DFT results

[r2SCAN] rutile titanium(IV) oxide (No. 136), titanium-site tungsten (W_Ti), defect charge of +2: average net Bader charge of 5 oxygen atoms at a distance of 1.9 Å from the defect centre = -1.15 e, QTAIM charge of a single O atom 2.0 Å away from the defect centre = -1.18 e, average net Bader charge of 2 titanium atoms at a distance of 3.0 Å from the defect centre = 2.33 e, average net Bader charge of 7 oxygen atoms at a distance of 3.5 Å from the defect centre = -1.17 e, average net Bader charge of 2 oxygen atoms at a distance of 4.6 Å from the defect centre = -1.15 e